According to DFT-LDA, Fe₄IrPdSi₂ in P4̄m2 (remark: doubtful: it relaxed to a cell whose proportions differ from the given one's by over 8%) has a volume of 12 Å³ per atom.
At the r²SCAN+rVV10 level, SrCa₃Cu₄ in P3m1 shows a volume of 27 Å³ per atom.
At the MACE-MPA-0 (machine-learned potential) level, ScZrTaO₆ in P4₂nm (shear strain of +1.5% between the [001] and [110] directions) shows an energy relative to the unstrained cell of 0.762 meV/atom and a shear stress of 1.296 GPa.
At the PBEsol+D3(BJ) level, BiTe₂Br₄ in P1̄ (remark: doubtful: it includes the strain energy of another functional's geometry) shows an energy of formation of -0.6 eV per atom.
According to HSE06 hybrid DFT, NiZnAs in F4̄3m has a density of states within about 0.2 eV of the Fermi level of 0.324 states/eV per atom and a mean Fermi velocity of 9.206 10⁵ m/s.
According to DFT (PBEsol), UIr₂Ge₂ in I4/mmm ((001) in-plane biaxial strain of +3%) (remark: not the ground state) has a density of states within about 0.2 eV of the Fermi level of 1.934 states/eV per atom, a spin polarisation near the Fermi level of 72.52 %, a largest spin moment on one atom of 2.068 μB, an energy relative to the unstrained cell of 27.32 meV/atom and a mean in-plane stress, positive in tension of 8.084 GPa.
According to r²SCAN+SOC, Nb2GaAl3 in R-3m has an energy of formation of -0.3 eV per atom.
According to MACE-MPA-0 (machine-learned potential), InGa₆N₅As₂ in R3m (remark: without LO-TO splitting) has a top optical phonon of 660 cm⁻¹.
At the DFT (PBEsol) level, Ta₃IrNi₃Si₅ in R3m shows an energy of formation of -0.4 eV per atom.
At the HSE06@PBE level, KAg₂PS₄ in I4̄2m shows a calculated smallest direct gap of 2.760 eV.
According to r2SCAN meta-GGA, HfTiP in P6̄2m (uniaxial strain ε = +1% along [112̄0]) has a mean transverse strain of -0.263 %.
According to DFT (PBEsol), Co₄NiCu₃ in R3̄m (P = 5 GPa) has a change in volume of -2.299 %.
According to rev-vdW-DF2, SnGeS₃ in P3̄1m has a bulk modulus of 31 GPa.
According to PET-OMat-S (machine-learned potential), LaSiBi₂ in P4/mmm has an energy of formation of -0.3 eV per atom.
According to r2SCAN meta-GGA, Pb2HfNbO6 in Fm-3m has a density of states within about 0.2 eV of the Fermi level of 0.432 states/eV per atom.
According to MACE-MPA-0 (machine-learned potential), Ti₂MnIn in P4/mmm (remark: doubtful: it relaxed to a cell whose proportions differ from the given one's by over 8%) has an elastic constant C44 of 28.68 GPa, a Poisson's ratio (Hill average) of 0.356, a longitudinal speed of sound in a polycrystal of 4.603 km/s, a transverse speed of sound in a polycrystal of 2.174 km/s and an elastic Debye temperature of 288.2 K.
According to WC, IrMn in P4/mmm (shear strain of +1.2% between the [110] and [001] directions) has a calculated band gap of 0.0 eV.
According to r2SCAN meta-GGA, Sr₂PtNiO₆ in R3̄ has a lattice constant a of 5.578 Å, a lattice constant c of 13.10 Å, a density of 7.409 g/cm³, a mean distance to the nearest neighbour of 2.043 Å, a shortest distance from O to its first shell of neighbours of 1.934 Å and a longest distance from O to its first shell of neighbours of 2.020 Å.
At the r²SCAN+rVV10 level, TlNbOBr₄ in C2 ((010) in-plane biaxial strain of +0.8%) shows a hole mass (harmonic mean over directions) of 0.597 m_e, an energy relative to the unstrained cell of 0.315 meV/atom and a mean in-plane stress, positive in tension of 0.311 GPa.
At the DFT (PBEsol) level, CsLaSn₂O₆ in P4/mmm (uniaxial strain ε = -0.5% along [001]) shows an energy relative to the unstrained cell of 0.327 meV/atom and a uniaxial stress, positive in tension of -1.296 GPa.
According to r2SCAN meta-GGA, Nb₄IrRhAl₆ in P3̄m1 has a volume of 15 Å³ per atom.
At the DFT (PBEsol) level, TaSiC₂ in P4̄m2 shows a lowest optical phonon at the zone centre (negative if imaginary) of 186.1 cm⁻¹.
According to CHGNet 0.3.0 (machine-learned potential), TiHf₂VO₈ in C222 has a volume of 13 Å³ per atom.
According to HSE06 hybrid DFT, α-ferric oxide (P = 2.5 GPa) (remark: doubtful: the result may owe much to the strain of another method's geometry) has a net moment of 0.4 μB per atom. When Fe2O3 (α (hematite), R-3c) at ambient pressure is measured, the saturation moment per atom is 0.002 μB (in a saturating field, along perpendicular to [111], weak ferromagnetic moment of canted antiferromagnet).
According to revTPSS, CuCo₂Al₃ in I4/mmm (remark: doubtful: it includes the strain energy of another functional's geometry) has an energy of formation of -0.5 eV per atom.
According to PET-OMat-S (machine-learned potential), HfZr₄N₄ in I4/m has a shear modulus (Hill average) of 122.2 GPa, a Young's modulus (Hill average) of 305.9 GPa, an elastic constant C11 of 377.3 GPa, an elastic constant C12 of 123.1 GPa, an elastic constant C13 of 111.2 GPa and an elastic constant C33 of 400.3 GPa.
At the r2SCAN meta-GGA level, SrPt₂SnGe in P4/nmm shows a volume of 21 Å³ per atom.
According to DFT-LDA, FeAu in R3̄m (NM calculation) (remark: doubtful: it includes the strain energy of another functional's geometry) has an energy relative to the ferromagnetic start of 548.8 meV per Fe atom.
According to DFT (PBEsol), TiPd6Bi in P4/mmm has an energy of formation of -0.5 eV per atom.
At the DFT (PBEsol) level, TaCuSi in P6₃/mmc (keeping the HfCuSi lattice) shows a density of states within about 0.2 eV of the Fermi level of 0.412 states/eV per atom, a shear modulus (Hill average) of 60.76 GPa, a Young's modulus (Hill average) of 159.4 GPa, an elastic constant C11 of 234.4 GPa, an elastic constant C12 of 91.16 GPa and an elastic constant C13 of 122.5 GPa.
At the WC level, Sc2GeO5 in C2/c (+1% uniaxial strain along [010]) (remark: doubtful) shows a hole mass (harmonic mean over directions) of 2.646 m_e.
According to rev-vdW-DF2, chromium disulfide in Pa3̄ has a density of 4.188 g/cm³, a mean distance to the nearest neighbour of 2.355 Å, a lattice constant a of 5.689 Å and a shortest distance from Cr to another atom of 2.355 Å.